DFT results

Ga3Al2As4Sb (R3m, No. 160) was studied in GGA-PBE, where its bulk elastic modulus equals 59 GPa.

Within SevenNet-0 (machine-learned potential), BaNi4PbSi2 (P-6m2, No. 187) is found to have a bulk elastic modulus of 68 GPa.

Mn6InGaN2 (P4/mmm, No. 123) was studied in MACE-MPA-0 (machine-learned potential), where its bulk elastic modulus equals 127 GPa.

Within MACE-MPA-0 (machine-learned potential), In2GaSb3 (C222, No. 21) is found to have a bulk elastic modulus of 44 GPa.

SiGe (P-3m1, No. 164) was studied in GFN1-xTB (tight binding), where its bulk elastic modulus equals 78 GPa.

IrNiCu2Al4 (Pmmm, No. 47) was studied in PET-OMat-S (machine-learned potential), where its bulk elastic modulus equals 148 GPa.

Within GGA-PBE, InGaAl2O6 (R3, No. 146) is found to have a bulk elastic modulus of 191 GPa.

Within SevenNet-0 (machine-learned potential), Co2CO (P-6m2, No. 187) is found to have a bulk elastic modulus of 332 GPa.

Cu2TeSe (P-6m2) was studied in MACE-MPA-0 (machine-learned potential) (remark: doubtful: it relaxed to a cell whose proportions differ from the given one's by over 8%), where its bulk elastic modulus equals 75 GPa.

Sn3CO8 (C2, No. 5) was studied in MACE-MPA-0 (machine-learned potential), where its bulk elastic modulus equals 98 GPa.

Within GFN1-xTB (tight binding), NbWMo2S8 (Pmm2, No. 25) (remark: doubtful: it relaxed to a cell whose proportions differ from the given one's by over 8%) is found to have a bulk elastic modulus of 54 GPa.

Within GGA-PBE, TaW (Cmmm, No. 65) is found to have a bulk elastic modulus of 245 GPa.